First-principles data

rhombohedral ordered Sn0.5Ge0.5Te (R-3m) by PET-OMAD-S (machine-learned potential) → volume 28.2 Å³ per atom
rhombohedral Cs3LuI3Br3 (R3m), at p = 1 GPa by revPBE → calculated band gap 3.99 eV